Al8SbAs7 (F-43m, cubic), copper incorporated on the aluminum sublattice, ordered-alloy host, Wyckoff position 16e, coordinated by 3 As and 1 Sb (mean bond length 2.49 Å)
functional: DD-RSH-CAM
remark: may be too deep; less sure for a partly filled d or f shell; this method missed its lab check
(-1/-2) thermodynamic transition level above the valence band edge: 1.31 eV
(-1/-2) thermodynamic transition level below the conduction band edge: 0.48 eV

rhombohedral LAO, gold incorporated on the lanthanum sublattice
functional: DD-RSH-CAM
remark: spin-orbit coupling matters here, and is left out; less sure for a partly filled d or f shell; r2SCAN misplaces the host's 4f levels; a charge may not be stable; a lower state may be missing; the carriers may be the host's own; the host's gap may be too wide
(+2/+1) thermodynamic transition level above the valence band edge: 0.17 eV
(+2/+1) thermodynamic transition level below the conduction band edge: 6.25 eV

monoclinic ZrO2 (P21/c), Au on Zr's site, charge +2, spin 1/2, about C1 symmetry, nucleus: O with 1 Au at 2.07 Å and 3 Zr at 2.25 to 2.61 Å, 2.56 Å from the atom with the most spin
functional: DD-PBE0 on HSE06 geometries
isotropic ¹⁷O hyperfine constant A_iso: -10.8 MHz
A_dip(¹⁷O) (A∥ = A_iso + 2A_dip): -10.2 MHz
CQ(¹⁷O): -8.14 MHz
atomic spin population (Voronoi partitioning): 0.061 electrons

the reaction AlClI2* → AlI2* + Cl* on Al-terminated D023-ZrAl3(110)
functional: rev-vdW-DF2
remark: this method missed its lab check
ETS − EIS, with the adsorbed reactant as initial state: 0.10 eV
energy of the activated complex relative to the reactant in the gas phase: -2.43 eV

one Cs atom on free-standing monolayer GaSe with one Se vacancy in the upper face, at the transition state for passing through
functional: r²SCAN+rVV10
out-of-plane position relative to the sheet centre plane: -2.81 Å
Cs Bader charge: 0.74 e
Hirshfeld magnetic moment of Cs: 0.04 μ_B
total spin magnetic moment: 1 μ_B
shortest Cs–Se distance d_min: 3.04 Å
shortest Cs–Ga distance d_min: 3.79 Å

diamond-cubic germanium, substitutional indium dopant paired with a substitutional antimony dopant, at the measured lattice, charge 0, atom: Sb with 3 Ge at 2.60 Å and 1 In at 2.74 Å, part of the defect
functional: r²SCAN ΔSCF
remark: such values missed their lab check, which had only other elements; one k-point can split like atoms by about 0.3 eV
initial-state Sb 3d binding-energy shift with respect to the Sb_Ge defect with charge +1: -0.57 eV

non-crystalline Ta2O5 confined between the (001) faces of two TiN electrodes, Ta atom (bonded to 5 O at 1.88 to 2.19 Å; 3.4 Å into the amorphous Ta2O5 from the electrode's outer plane) in a stack
functional: r2SCAN
remark: one small model of the interface
ground-state net Bader charge on the tantalum atom: 2.95 e
number of electrons gained by the core-ionized atom in bands within ~1 eV of EF: 0.71

oxygen-deficient, strontium-doped HfO2 in the polar Pca21 structure (compensating vacancies on 3.12% of O sites, dopants on 6.25% of cation sites and filling adjacent cation layers one by one along the c axis), Hf30Sr2O62 simulation cell under stress-free conditions, homogeneous 180° switching through the Pbcm structure with oxygen crossing the metal-atom planes
functional: r2SCAN
remark: not checked against measurements
polarization switching barrier: 165.6 meV per formula unit
end-point energy difference of the switching path (final minus initial) at fixed dopant arrangement: -0.1 meV per formula unit
spontaneous polarisation along c, taken as half the switched charge: 61.3 μC/cm²